First-principles data

DFT (LDA) gives TaMnRhPt (Pmmm, #47) (120° spin spiral) a magnetic moment of 0.0 μB per atom. r2SCAN+SOC gives BaLuP2O8 (P-3m1, #164) (under 4 GPa pressure) a density of states within about 0.4 eV of the Fermi level of 0.794 states/eV per atom.